At the r2SCAN meta-GGA level, orthorhombic Cs2KNaOI2 (Immm, orthorhombic) shows an avg. distance from Na to its 2 NNs of 2.422 angstrom.